Simulation summary

compound	symmetry	case	method	result	measured
In3ZnEr4	P4/mmm, #123	-	r2SCAN+rVV10	density 9.32 g/cm³; energy above competing phases 6 meV/atom; states at Fermi level 0.49 per eV per atom	-
Fe2Y2Si2B	C2/m, #12	-	r2SCAN meta-GGA	density 5.28 g/cm³; energy above competing phases 46 meV/atom; cohesive energy 5.30 eV/atom; states at Fermi level 0.34 per eV per atom	-
KBa7W8O32	I-4	-	r2SCAN meta-GGA	density 6.14 g/cm³; energy above competing phases 37 meV/atom; cohesive energy 6.29 eV/atom; states at Fermi level 0.37 per eV per atom	-
FeZr23N12	Pmm2	-	DFT (PBEsol)	density 6.92 g/cm³; energy above competing phases 81 meV/atom; states at Fermi level 0.49 per eV per atom	-
CoTe (cobalt monotelluride)	F-43m, #216	-	r2SCAN+rVV10	density 6.02 g/cm³; cohesive energy 3.70 eV/atom	CoTe (hexagonal, P63/mmc): density = 8.8 g/cm³ (298 K)
Ni3Ca2O8	C2/m, #12	-	r2SCAN meta-GGA	density 4.44 g/cm³; energy above competing phases -2 meV/atom; cohesive energy 4.84 eV/atom	-
RbPbBr3 (rubidium lead tribromide)	Cmcm, #63	-	r2SCAN+rVV10	density 5.00 g/cm³; energy above competing phases 8 meV/atom; cohesive energy 3.13 eV/atom	-
Mn6Fe7	C2/m	-	r2SCAN meta-GGA	density 7.32 g/cm³; energy above competing phases 100 meV/atom; cohesive energy 3.90 eV/atom; states at Fermi level 0.72 per eV per atom	-
Al36Co12C	Cm, #8	nonmagnetic calculation	r2SCAN meta-GGA	density 4.13 g/cm³; cohesive energy 4.26 eV/atom; states at Fermi level 0.243 per eV per atom	-
Y8ZrV7O32	I-4	-	B3LYP	density 4.71 g/cm³; energy above competing phases 100 meV/atom	-
AsTeSe2	P1, #1	-	optB86b-vdW	density 5.06 g/cm³; energy above competing phases 101 meV/atom	-
AlCo5Sc12	Immm, #71	-	r2SCAN meta-GGA	density 4.14 g/cm³; energy above competing phases 17 meV/atom; cohesive energy 4.41 eV/atom; states at Fermi level 0.74 per eV per atom	-